First-principles data

| crystal | space group | functional | result |
|---|---|---|---|
| Bi7TiV8O32 | P1, triclinic | HSE06 | calculated energy band gap 1.72 eV |
| Td-TaIrTe4 | - | r²SCAN+rVV10 | net spin moment 0.00 μB per atom |
| Ag2CdZn3Ga2S8 | P1, triclinic | DD-r²SCANH with spin-orbit coupling | smallest vertical gap relative to the band gap E_g, both from DD-r2SCANH 0.00 eV |
| Ac3P2S | Immm, orthorhombic | r2SCAN | volume 30.4 A^3/atom |